DFT results

crystal & symmetry & case & theory & remark & result \\
\hline
AgZn2GaO4 & I-42m & Si on Ga's site, in equilibrium with the phases into which the crystal would decompose & r2SCAN with HSE06 band edges & further charges may be stable & formation energy with Fermi level at valence band top (charge +1) -1.09 eV; formation energy with Fermi level at valence band top (charge 0) 0.52 eV \\
Ba3ScTe5 & P63/mcm & (10-11) surface, ending in half a plane of BaTe over Te & r2SCAN+rVV10 & - & outer atoms move out from slab middle (Ba) -0.23 Å; outer atoms move out from slab middle (Te) -0.04 Å \\
Cd$_4$Te$_3$Se & P$\bar{4}$3m, cubic & $\mathrm{V_{Te}}$ & r2SCAN+rVV10 with HSE06 band edges & further charges may be stable & transition level above valence band (+2/0) 0.83 eV; transition level below conduction band (+2/0) 0.61 eV \\
SrIrP & P213 & (110) surface, ending in half a plane of Sr over SrIrP & r²SCAN & - & outer atoms move out from slab middle (Sr) -0.23 Å \\
PZT 50/50 & R3m, rhombohedral & $\mathrm{Al_{Zr}}$ & HSE & - & transition level above valence band (+3/+2) 0.42 eV; transition level below conduction band (+3/+2) 3.47 eV; transition level above valence band (+2/-1) 0.54 eV; transition level below conduction band (+2/-1) 3.36 eV \\
spinel Ni$_3$O$_4$ & - & (100) face, terminated by Ni over Ni$_2$O$_4$ & r²SCAN & - & work function 4.81 eV \\
Ni7PdSi8 & P-1 & (-111) surface, ending in NiPdSi2 over 2 Ni & r²SCAN & - & work function 4.60 eV \\
W$_3$NiB$_3$ & Cmcm, orthorhombic & (001) face, terminated by a half-occupied layer of Ni over WB & r²SCAN & - & surface energy 3.48 J/m² \\
AgIn5S8 & F-43m & interstitial In & HSE & further charges may be stable & transition level above valence band (+3/+2) 0.85 eV; transition level below conduction band (+3/+2) 0.10 eV; transition level above valence band (+2/+1) 0.90 eV; transition level below conduction band (+2/+1) 0.05 eV; transition level above valence band (+1/0) 0.94 eV; transition level below conduction band (+1/0) 0.01 eV \\
Cu$_2$ZrTe$_3$ & C2/m, monoclinic & $\mathrm{Nb_{Zr}}$, growth conditions most conducive to defect formation & r2SCAN+rVV10 with HSE06 band edges & - & formation energy with Fermi level in mid gap 0.67 eV \\
bixbyite scandium(III) oxide & - & $\mathrm{Mo_{i}}$ & DD-RSH-CAM & further charges may be stable & transition level above valence band (+6/+5) 1.27 eV; transition level below conduction band (+6/+5) 6.02 eV; transition level above valence band (+5/+4) 1.80 eV; transition level below conduction band (+5/+4) 5.49 eV; transition level above valence band (+4/+3) 2.19 eV; transition level below conduction band (+4/+3) 5.09 eV \\
Ca$_2$Si$_5$N$_8$ & Cc, monoclinic & neutral $\mathrm{V_{Ca}}$, Wyckoff 4a, (x, y, z) = (0.11, 0.25, 0.7), Ca-rich chemical potentials & r²SCAN & - & unrelaxed formation energy 7.87 eV; change of net moment 2 μB \\
PZT 25/75 & I4mm, tetragonal & $\mathrm{V_{Ti}}$, 2a (0, 0, 0.77) & r2SCAN with HSE06 band edges & further charges may be stable & unpaired electrons (charge +1) 1; unpaired electrons (charge 0) 2; unpaired electrons (charge -4) 0.00 \\
zinc-blende GaAs & F-43m & C on As's site next to C on As's site & HSE & shallow levels aren't counted & only stable charge -2 e \\
Ba3(BO3)2 & R-3c & (0001) surface, ending in BO3 over 3 Ba, from the bulk band edges & r²SCAN & - & ionization potential 4.37 eV \\
SrCa$_3$O$_4$ & Pm$\bar{3}$m, cubic & $\mathrm{V_{O}}$, 3d site at (0.5, 0, 0) & HSE & further charges may be stable & transition level above valence band (+2/+1) 2.13 eV; transition level below conduction band (+2/+1) 2.89 eV; transition level above valence band (+1/0) 3.78 eV; transition level below conduction band (+1/0) 1.25 eV \\